Ba2Pd2As in C2/m | r2SCAN+rVV10 | unscreened free-carrier plasma energy ħω_p 2.01 eV | minimum unscreened ħω_p over polarizations 0.83 eV | lowest plasmon energy 9.81 eV | solar absorptance at zero transmittance 57 % | visible light transmittance of a 10 nm film 38 % | bandwidth of hyperbolic dispersion 0.00 eV
Ba2La2NiTe2O12 in R-3 | r2SCAN+U | 5p orbital population per Ba atom (occupied states) 5.9 | barycentre of the filled part of the Ba 5p band referenced to the valence band edge Ev -10.34 eV | 5d orbital population per La atom (occupied states) 1.1 | barycentre of the filled part of the La 5d band referenced to the valence band edge Ev -2.32 eV | 4f orbital population per La atom (occupied states) 0.2 | barycentre of the filled part of the La 4f band referenced to the valence band edge Ev -1.38 eV